Computed values

Q: What does DFT (r2SCAN) give for As substituting for Sn (site 4 of 6) in AuCuInSn3 (P3m1) (1 in 18)?
A: The electronic DOS in a window of about ±0.4 eV centered on the Fermi energy is 0.377 states/eV per atom.

Q: What does hybrid DFT (HSE06) give for InPtRh2 (I4/mmm)?
A: The electronic DOS in a window of about ±0.4 eV centered on the Fermi energy is 0.798 states/eV per atom.

Task: estimate the DFT (r2SCAN) result for a neutral Y monovacancy (V_Y) (next to 2 C and 1 N) in Y8C3N (R-3m) (24-site supercell, all Δμ = 0 relative to the elemental phases).
Answer: formation enthalpy 3.3 eV

Task: estimate the optB88-vdW result for a sheet of Pd5BiSe2.
Answer: electronic DOS in a window of about ±0.4 eV centered on the Fermi energy 0.593 states/eV per atom

Task: estimate the DFT (r2SCAN) result for a neutral Pd monovacancy (V_Pd) (next to 4 Cu, 6 Pd and 4 Zn) in Zn2CuPd3 (P4/mmm) (24-atom simulation cell).
Answer: electronic DOS in a window of about ±0.4 eV centered on the Fermi energy 0.285 states/eV per atom

Task: estimate the r2SCAN+D3(BJ) result for Al substituting for Sn (Al_Sn) in PtSn3S7Te (R3m) (1 in every 6 substituted).
Answer: substitution energy -1.0 eV

Task: estimate the r2SCAN+SOC result for a neutral C interstitial in BaPt2InSn (P-1) (30-atom cell).
Answer: electronic DOS in a window of about ±0.4 eV centered on the Fermi energy 0.507 states/eV per atom

Task: estimate the SOGGA11 result for a neutral Ga vacancy in InGaSSe (Pmn21) (32-atom cell, from the pure elements) (remark: doubtful: it includes the strain energy of another functional's geometry).
Answer: formation enthalpy 3.2 eV

Q: What does DFT (r2SCAN) give for YZrZn (Cmcm)?
A: The unit-cell parameter a is 3.405 angstrom, the b-axis lattice constant is 15.99 angstrom and the lattice parameter c is 5.007 angstrom.

Task: estimate the r2SCAN+SOC result for Al3NiRh2 (1 1 0) (P4/mmm) (8.4 Å thick layer).
Answer: work function Φ 4.8 eV

Q: What does DFT (PBEsol) give for HfV6Sn6 (P6/mmm)?
A: The K0 is 140 GPa.

Q: What does DFT (PBEsol) give for W2B3 (1 0 0) (Imm2) (6.1 Å thick layer)?
A: The work function Φ is 5.1 eV.

Q: What does hybrid DFT (HSE06) give for CdTl2GeS4 (1 0 0) (I-42m) (11.5 Å thick layer)?
A: The mean nearest-neighbour distance is 2.509 angstrom, the vertical distance between the film's topmost and bottommost nuclei is 10.20 angstrom and the min. internuclear distance is 2.211 angstrom.

Task: estimate the DFT (PBEsol) result for the (100) surface of TbIr2B2 (Fddd) (4.4 Å film).
Answer: magnetic moment per atom 1.2 μ_B/atom

Q: What does AM05 give for In7Y (Fm-3m)?
A: The electronic DOS in a window of about ±0.4 eV centered on the Fermi energy is 0.476 states/eV per atom.

Q: What does DFT (r2SCAN) give for a neutral I interstitial (I_i) in CrLiCs2I6 (P-3m1) (30-atom simulation cell)?
A: The cell spin magnetic moment is 10 μB and the maximum site-projected spin moment is 3.210 μB.

Task: estimate the SevenNet-0 (machine-learned potential) result for neutral antisite Ga on the S sublattice (Ga_S) in GaCu2BaS4 (I-42m) (32-site supercell, all Δμ = 0 relative to the elemental phases).
Answer: formation enthalpy 1.0 eV

Task: estimate the hybrid DFT (HSE06) result for neutral antisite S on the Se sublattice (S_Se) (site 3 of 3) in Pb6SSe3Te2 (P4mm) (24-atom simulation cell).
Answer: average outward relaxation of the first-neighbor shell around the defect -0.016 angstrom and maximum change in position of a host atom 0.086 angstrom

Task: estimate the DFT (LDA) result for neutral B in an interstitial position (B_i) in Sb3Te2S (P-3m1) (48-atom simulation cell) (remark: doubtful).
Answer: cell spin magnetic moment 0.001 μB and maximum site-projected spin moment 0.001 μB

Q: What does r2SCAN+SOC give for a neutral S monovacancy (V_S) (site 4 of 4) in MoNbZr2S8 (Imm2) (24-atom simulation cell)?
A: The electronic DOS in a window of about ±0.4 eV centered on the Fermi energy is 0.409 states/eV per atom.

Q: What does r2SCAN+D3(BJ)-ATM give for a neutral Ti monovacancy (V_Ti) (site 1 of 3) in Ti3GeO8 (P2) (24-atom simulation cell) (remark: doubtful)?
A: The computed largest Eg near the Fermi energy is 1.600 eV.

Q: What does r2SCAN+rVV10 give for a neutral Ni monovacancy (V_Ni) in Ni4PdPt (F-43m) (24-atom simulation cell)?
A: The electronic DOS in a window of about ±0.4 eV centered on the Fermi energy is 1.118 states/eV per atom, the spin polarization ratio near the Fermi energy is -75.36 %, the cell spin magnetic moment is 14.24 μB and the maximum site-projected spin moment is 0.974 μB.

Q: What does DFT (r2SCAN) give for Cu4Pd5W (1 1 0) (P4/mmm) (3.9 Å thick layer)?
A: The electronic DOS in a window of about ±0.2 eV centered on the Fermi energy is 0.675 states/eV per atom.

Q: What does PBEsol+D3(BJ) give for a neutral Au monovacancy (V_Au) in Sn3In5Au4 (Fmm2) (24-site supercell, all Δμ = 0 relative to the elemental phases) (remark: doubtful: it includes the strain energy of another functional's geometry)?
A: The formation enthalpy is 1.5 eV.

Q: What does TPSS give for Hf substituting for Ta (Hf_Ta) (next to 8 W) in IrW3Ta4 (Pmmm) (dopant: Hf, 12.5%)?
A: The electronic DOS in a window of about ±0.4 eV centered on the Fermi energy is 0.559 states/eV per atom.

Task: estimate the HISS result for WSeTe (Pmmn).
Answer: computed Eg 1.4 eV

Q: What does AM05 give for a Nb substitutional (Nb_Sn) in α-tin (Fd-3m) (1 in every 32 substituted)?
A: The electronic DOS in a window of about ±0.4 eV centered on the Fermi energy is 0.260 states/eV per atom.

Q: What does DFT (r2SCAN) give for Au substituting for Pt (Au_Pt) in A15 PtMo3 (1 in every 8 substituted)?
A: The substitution energy is 1.1 eV.

Task: estimate the PET-MAD-S 1.6 (machine-learned potential) result for In substituting for Ga (In_Ga) (next to 4 Sb) in Al2Ga4AsSb5 (P1) (1 in every 12 substituted).
Answer: substitution energy 0.2 eV

Q: What does vdW-DF-C09 give for NiPdCoFe (1 1 0) (P4mm) (3.6 Å thick layer)?
A: The magnetic moment per atom is 1.5 μ_B/atom.

Q: What does DFT (PBEsol) give for Mo6Ta (1 0 0) (I4/mmm) (7.9 Å thick layer)?
A: The work function Φ is 4.0 eV.

Task: estimate the DFT (r2SCAN) result for a neutral Mg monovacancy (V_Mg) in AgMgCsSe2 (C2/m) (30-site supercell, all Δμ = 0 relative to the elemental phases).
Answer: formation enthalpy 4.2 eV